[r2SCAN] HgNa2F4 (C2/m), (010) slab, 8.5 Å thin film: surface energy per unit area = 0.50 J/m^2
[r2SCAN] Ba2YPdO6 (Fm-3m), neutral Ba interstitial, 40-atom cell: DOS within ~0.4 eV of EF = 0.581 states/eV per atom
[PBEsol] NiRuScSi2 (I-4m2), (100) slab, 5.8 Å thin film: calculated bandgap energy = 0.00 eV
[HSE06] BaAl4S7 (Pmn21), Se substituting for S (site 3 of 4), 1 in 14: a = 15.04 Å, b-axis length = 6.266 Å, c-axis lattice parameter = 5.944 Å, average bond length at the dopant site (2 nearest neighbors) = 2.355 Å, change in average atomic volume = 0.879 %
[PBEsol] FeHgC4N4S4 (I-4): DOS within ~0.4 eV of EF = 0.197 states/eV per atom, spin polarization P close to the Fermi level = -99.99 %, highest spin magnetic moment among all atomic sites = 3.109 Bohr magnetons
[PBEsol+DMFT] MnTiTe4 (P-3m1), Sb atom occupying a Te lattice site (next to 3 Ti), 1 in every 16 substituted: largest lasting magnetic moment of any d shell in the paramagnetic regime = 3.150 Bohr magnetons, max. instantaneous d moment = 3.372 Bohr magnetons
[LDA+U] ZnHgS2 (Pna2_1), (010) slab, 15.9 Å thin film (remark: doubtful: it includes the strain energy of another functional's geometry): surface energy per unit area = 0.43 J/m^2
[HSE12s] Ru5Nb3Ta2 (P2/m): DOS within ~0.4 eV of EF = 0.426 states/eV per atom
[MS-B86bl] AlIn3Sb4 (P3m1), (11-20) slab, 9.1 Å thin film: EA = 3.64 eV
[r2SCAN+SOC] InMgCa (P-62m), (10-10) slab, 20.7 Å thin film: WF = 3.15 eV
[mBEEF] In5PdY3 (P31m): DOS within ~0.4 eV of EF = 0.328 states/eV per atom
[r2SCAN] Bi4La3Ca (Pm-3m), Sr atom occupying a La lattice site, 1 in every 12 substituted: substitutional energy = 1.21 eV
[PBEsol] ZnBa2O3 (C2/c), Pt atom occupying a Zn lattice site, 1 in every 4 substituted: substitutional energy = 3.20 eV
[HSE06] Ti2Ta2Zn (Fmmm): DOS within ~0.2 eV of EF = 0.763 states/eV per atom
[PBEsol] Ge7C (R3m), neutral C vacancy, biaxially strained by -1.6% in the (111) plane, supercell of 32 atoms, germanium-rich: formation energy E_f = 1.72 eV
[HSE06] NbRbFr2Te4 (I-42m), (100) slab, 13.8 Å thin film: smallest interatomic separation = 2.595 Å
[HSE06] HgAg2SI2 (Cmc2_1), (100) slab, 6.8 Å thin film: calculated bandgap energy = 2.59 eV
[PBEsol] CdZn2O3 (P21), neutral O interstitial, 24-atom cell: calculated widest band gap in the vicinity of the Fermi level = 0.272 eV, calculated occupied-unoccupied gap = 0.272 eV
[LDA] IrNaS2 (P-3m1), (11-20) slab, 7.3 Å thin film: EA = 4.48 eV
[LDA] K6O2Se (P-31m), (11-20) slab, 13.8 Å thin film: EA = 0.99 eV
[r2SCAN] Ti2NbCo3 (C2/c), V substituting for Nb, 1 in 4: DOS within ~0.4 eV of EF = 0.715 states/eV per atom
[PBEsol] FeB-type lanthanum monosilicide, (001) slab, 12.0 Å thin film: WF = 3.20 eV
[HSE06] Zn3Mg2Se5 (I-4m2), (100) slab, 4.1 Å thin film: EA = 3.11 eV
[PET-OMat-S (machine-learned potential)] Fe2Ti3Zr6Hf3Se4 (P31m): bulk modulus B0 = 117 GPa
[r2SCAN] Ga2Cu2ScMg (P-3m1): a = 4.258 Å, c-axis lattice parameter = 6.106 Å
[PBEsol] Ti2Hf2Se7Te, neutral Se vacancy (site 3 of 7) in a sheet, supercell size: 36 atoms (remark: doubtful): WF = 5.03 eV
[HSE06] Al5PtTi (P4/mmm): DOS within ~0.4 eV of EF = 0.361 states/eV per atom
[r2SCAN] Ga6IrRuBa2 (Fm-3m), Ni atom occupying a Ru lattice site, 1 in every 4 substituted: DOS within ~0.4 eV of EF = 0.344 states/eV per atom
[HISS] silicon(IV) selenide (P2_1/c), Pb atom occupying a Si lattice site (site 2 of 2), 1 in every 8 substituted (remark: doubtful): calculated widest band gap in the vicinity of the Fermi level = 1.802 eV; vs lab value: undoped SiSe2 (phase not stated): band gap = 2.4 eV
[DD-RSH-CAM] NbTaK2O6 (Cm), Hf atom occupying a Ta lattice site, 1 in every 4 substituted: calculated occupied-unoccupied gap = 0.000 eV, highest spin magnetic moment among all atomic sites = 0.122 Bohr magnetons
[r2SCAN] In2Mg3O6 (R3m), Zn atom occupying an In lattice site (5-fold site), 1 in every 6 substituted: a = 3.364 Å, c-axis lattice parameter = 41.78 Å, average bond length at the dopant site (5 nearest neighbors) = 2.128 Å, change in average atomic volume = -2.630 %
[PBEsol] Ir3Mn (Pm-3m), (111) slab, 6.5 Å thin film: surface energy per unit area = 2.69 J/m^2